GGA-PBE run on ordered Al0.5In0.5GaZnO4 in Pm, monoclinic (remark: doubtful: it includes the strain energy of another functional's geometry) finished: ΔH_mix relative to InGaZnO4 (R3m) and AlGaZnO4 (R3m) = -6.147 meV/atom